Compound & Symmetry & Functional & Share of the lattice thermal conductivity that is tunnelling between modes at 300 K by the Boltzmann equation in r2SCAN [%] & Ratio of the best direction's lattice thermal conductivity to the worst's at 300 K by the Boltzmann equation in r2SCAN & Lattice thermal conductivity in its worst direction at 300 K by the Boltzmann equation in r2SCAN [W/(m K)] & Mean width of the phonons, as a share of their frequency, at 300 K by the Boltzmann equation in r2SCAN [%] & Mean lattice thermal conductivity in r2SCAN with dispersion forces at 300 K [W/(m K)] & observed \\
\hline
tetragonal silver gallium telluride & I$\bar{4}$2d, tetragonal & Boltzmann equation in r2SCAN+rVV10 & 5.78 & 1.03 & 1.53 & 3.31 & 1.56 & thermal conductivity 1 W/(m K) (chalcopyrite, 300 K) \\